Simulation summary

[HISS] SiO2/Si(110) interface with a nearby oxygen vacancy, 2.4 Å into the amorphous SiO2 from interface 1, at a site bonded to 2 Si (remark: one site in one model; shallow levels aren't counted): stable charge across the gap of Si = 0.00 e
[HSE06 hybrid DFT] near-interface Si dangling bond (back bonds to two Si, one O) with Br added, HfO2/SiO2 on Si(001), 0.5 Å into the Si from interface 4, the lower (001) face of Si against SiO2 (remark: one site in one model; shallow levels aren't counted; a lower structure may be missing; its depth differs with its charge): stable charge across the gap of Si = 0.00 e